Computed values

[rSCAN] ClCu₂H₃O₃ in R3̄m: density of electronic states g(E) within roughly 0.4 eV on either side of the Fermi level = 0.415 states/eV per atom
[PBEsol] ZrNbGe2Si2 in C2: cell volume per atom = 16 Å3/atom
[PET-OMAD-S (machine-learned potential)] GePbSSe in Pmc2₁: cell volume per atom = 24 Å3/atom
[PBEsol] rock-salt LaSb in Fm-3m (remark: without LO-TO splitting): highest Γ-point phonon frequency = 126 1/cm
[PBEsol] InN₆Sc₄Y in C2/m, +2.4% biaxial strain in (001), no Poisson relaxation (remark: doubtful): conduction-band effective mass = 0.33 m₀
[MS2] BaCaTi2O6 in P4mm, -3% biaxial strain in the (001) plane: conduction-band effective mass = 0.81 m₀
[PBE0@PBE] Ga₂GeMgN₄ in I4̄, (110)-plane biaxial strain: +1.5%: calculated bandgap energy = 3.6 eV
[PBE] Ni2In-type GeMnNi: cell volume per atom = 13 Å3/atom